When the monoanion [Sb(C6H4O2)(OH)4]⁻ in water solution (octahedral, singlet, ligand bound by 2 phenolic O; ligand, in any protonation state: catecholate) is calculated with ωB97M-V/SMD//B3LYP-D4 with no outer waters, the IAO partial charge of Sb is 2.38 e, the intrinsic atomic orbital charge on the catecholate ligand is -1.21 e, the average OH ligand charge (IAO) is -0.54 e and the IAO partial charge of the most positively charged hydrogen atom is 0.401 e.